First-principles data

- gaseous RuS3⁺, doublet, rearranged, cation of: ruthenium trisulfide: ωB97X-D3(BJ) harmonic vibrational frequency of mode 1 of 6 (ascending order) 122 cm⁻¹, harmonic vibrational frequency of mode 2 of 6 (ascending order) 124 cm⁻¹, harmonic vibrational frequency of mode 3 of 6 (ascending order) 323 cm⁻¹, harmonic vibrational frequency of mode 4 of 6 (ascending order) 363 cm⁻¹, harmonic vibrational frequency of mode 5 of 6 (ascending order) 586 cm⁻¹, harmonic vibrational frequency of mode 6 of 6 (ascending order) 690 cm⁻¹
- interstitial O in amorphous InGaZnO4, at a site where it rests at charge 0 as a peroxide ion, with O bonded to Zn at 1.94 Å, In at 2.19 Å, and O bonded to In at 2.16 Å, In at 2.20 Å, In at 2.30 Å: HSE06 (relaxed in HSE06) (remark: a learned potential made the glass; not checked against measurements, and a related check on crystals missed; one site in one model) correlation energy U -0.55 eV
- an isolated pair of neutral Ga and Pd atoms, lowest electronic state found, positive if the Pd end is positive: scalar-relativistic r2SCAN dipole moment at a separation of 0.3 Å -1.27 D, dipole moment at a separation of 0.35 Å -0.46 D, dipole moment at a separation of 0.4 Å 0.30 D, dipole moment at a separation of 0.45 Å 2.28 D, dipole moment at a separation of 0.5 Å -1.04 D, dipole moment at a separation of 0.6 Å -1.77 D
- adsorbed S atom on suspended monolayer SnS with the puckered, black-phosphorus-like structure: dielectric-dependent range-separated hybrid r2SCAN (remark: one charge is never the lowest in HSE06 (negative U); such values missed their lab check) (+/0) CTL above the VBM 0.46 eV, (+/0) CTL below the CBM 2.63 eV, CTL (+1/0) w.r.t. vacuum -5.21 eV, (0/−) CTL above the VBM 2.28 eV, (0/−) CTL below the CBM 0.80 eV, CTL (0/-1) w.r.t. vacuum -3.39 eV
- a-In–Ga–Zn–O with cation ratio In:Ga:Zn = 5:1:3, In atom (bonded to 6 O at 2.10 to 2.48 Å), melt-quench model no. 4, without defects: LAK on r2SCAN geometries (remark: such values missed their lab check, which had only other elements; a learned potential made the glass) ¹¹⁵In quadrupolar coupling constant C_Q 150 MHz
- polar o-phase (Pca21) HfO2 (011) film with 8 layers of metal ions and vacuum on both sides, clean slab at -1.5% equibiaxial strain, polar axis along [001], surfaces named for the initial (as-cut) polarization direction: r2SCAN+rVV10 (remark: not checked against measurements) parent-crystal energy at the film's strain, referenced to the bulk monoclinic P21/c phase at zero strain 64.5 meV per cation
- GeSi3 (P-4m2), Co on Ge's site, an ordered alloy: DD-RSH-CAM (remark: unreliable, as a larger cell changes the relaxation energy greatly; this method missed its lab check on levels) mean phonon energy of the q → q − 1 electron-capture transition with q = 0 31 meV
- chlorine–lead neutral-atom pair in isolation, head-on approach along the lowest potential curve found, at the stated c.m. energy: scalar-relativistic Hartree-Fock (remark: not checked against measurements; lacks spin-orbit coupling, which matters here) distance of closest approach r0 at E = 1 eV 1.941 Å, distance of closest approach r0 at E = 3 eV 1.852 Å, distance of closest approach r0 at E = 10 eV 1.671 Å, distance of closest approach r0 at E = 30 eV 1.437 Å, distance of closest approach r0 at E = 100 eV 1.133 Å
- near-interface V_O, a-Al2O3 on bixbyite In2O3(001), 2.5 Å into the bixbyite In2O3 from interface 2, total charge 0, reaction: the O vacancy + H2 → 2 H on its cations: DFT-r2SCAN (remark: one path at one site in one model; not checked against measurements) activation energy of the forward reaction 0.31 eV, reverse energy barrier 1.27 eV, reaction energy ΔEr (EFS − EIS) -0.97 eV
- bare Mo(110), tricarbonyl(cycloheptatriene)molybdenum adsorbed on a full inhibitor layer of butanal (bound by butanal → C4H7O* + ½ H2; 5.9 per nm²), less one molecule per cell,, 1.54 nm² cell: transition-state theory on optB88-vdW//r2SCAN+rVV10 (remark: not checked against measurements; with estimated vibrations) Arrhenius activation energy for molecular desorption (250 °C) 0.68 eV, base-10 logarithm of the rate constant for desorption of the intact molecule in s⁻¹ at 150 °C 9.8, base-10 logarithm of the rate constant for desorption of the intact molecule in s⁻¹ at 250 °C 11.3, base-10 logarithm of the rate constant for desorption of the intact molecule in s⁻¹ at 350 °C 12.4
- the aqueous cleavage of the Si-O bond of Si(OSiH3)2(SiH3)-OSiH3 (a cluster model of silicon's native oxide) by HF with H3O⁺, 3 further explicit waters, etchant at 1 mol/L, its parts already together, associative path: ωB97M-V/SMD//B3LYP-D4 (remark: this method missed its lab check) G_rel of the reactant complex (RC) at 25 °C, with the infinitely separated reactants set to zero 40.7 kJ/mol, Gibbs energy change at 25 °C on going from the separated reactants to transition state 1 (Si-F formation accompanied by 3 H transfers) 63.0 kJ/mol, Gibbs free energy of the first intermediate (adduct) relative to the separated reactants at 25 °C 45.2 kJ/mol, Gibbs energy ΔG of the 2nd intermediate (addition complex) relative to the infinitely separated reactants at 25 °C 44.5 kJ/mol, relative free energy of TS2 at 25 °C (Si-O cleavage, separated reactants taken as zero) 52.6 kJ/mol, ΔG of the product complex vs. separated reactants (25 °C) 22.3 kJ/mol
- 4H-SiC (P63mc) with B on 1.56% of the Si sites (7.6×10²⁰ cm⁻³), periodic array of neutral dopants, site beside 4 C (hexagonal), at the undoped r2SCAN lattice, site symmetry 3m, no spin-orbit coupling: LAK on r2SCAN geometries (remark: not checked against measurements; another form is close in energy, and other methods may prefer it) energy of the VBM above the Fermi level for the undoped host at the same hole concentration, assuming rigid bands 0.137 eV, N(EF) of the undoped host with rigid bands at the same hole concentration 8.4e+21 per eV per cm³
- Al(N(CH3)2)3(ad) + Ti(CH3)Cl3(ad) → Al(N(CH3)2)3Cl(ad) + Ti(CH3)Cl2(ad) on γ-TiAl(110) (Al-terminated): harmonic transition-state theory on r2SCAN+rVV10//rev-vdW-DF2 (remark: the same calculation in rev-vdW-DF2 missed its lab check on barriers; the energy of spin polarization is rev-vdW-DF2's; the slab's lower magnetic state isn't used) log10 kb (s⁻¹ per site, unit coverages) at 300 °C 6.4
- methyl-functionalized amorphous SiO2 (model of SiOCH) with 2.8 Si-CH3/nm² and 1.4 OH/nm², reaction O-[C3H9Si]* + Ru(acac)3 → O-Ru(acac)2* + [C3H9Si]acac (Ru(acac)3 = tris(acetylacetonato)ruthenium) at a full inhibitor layer of (dimethylamino)trimethylsilane (bound by SiMe3(NMe2) + H* → SiC3H9* + C2H7N; 0.7 per nm²), in-plane cell area 1.45 nm²: optB88-vdW//r2SCAN+rVV10 (remark: not checked against measurements; a higher saddle may lie on the way; from a constrained structure, not a true saddle; one patch of a glass that a learned potential made; the slab may have a lower form) apparent activation energy relative to the separated reactants 1.37 eV
- Al(C2H5)2* dissociation to Al(C2H5)* + C2H5* on RuAl(100)-Al: harmonic transition-state theory on r2SCAN+rVV10//rev-vdW-DF2 (remark: the same calculation in rev-vdW-DF2 missed its lab check on barriers) lg(k_fwd/s⁻¹) at 200 °C 4.1, lg(k_fwd/s⁻¹) at 300 °C 5.6, lg(k_fwd/s⁻¹) at 400 °C 6.6, log10 kb (s⁻¹ per site, unit coverages) at 300 °C 9.7
- Au (gold) (Fm-3m), substrate-free layer, 0.41 nm thick, parallel to the (100) plane, 2-layer slab at 300 K, current in the [011] direction: DFT-r2SCAN (remark: not checked against measurements) width-normalized ballistic conductance at ΔEF = -0.2 eV 5.07 G₀/nm, width-normalized ballistic conductance at ΔEF = -0.1 eV 5.18 G₀/nm, width-normalized ballistic conductance at ΔEF = +0.1 eV 5.37 G₀/nm, width-normalized ballistic conductance at ΔEF = +0.2 eV 5.47 G₀/nm